crystal, case, theory, mass-weighted structural difference ΔQ = (Σ m_i ΔR_i²)^½ between charge states 0 and -1 [amu^½ Å], ΔR_max between charge states 0 and -1 [Å]
β-Si₃N₄, "scandium at the silicon position, μ_tot(q = 0) = 1 μB, μ_tot(q = -1) = 0 μB", DD-r2SCAN, 1.16, 0.11
4H-SiC, "carbon divacancy (V_C–V_C), kk configuration on C sites, total magnetic moment 0 μ_B for q = 0 and 1 μ_B for q = -1", DD-r2SCAN, 1.61, 0.18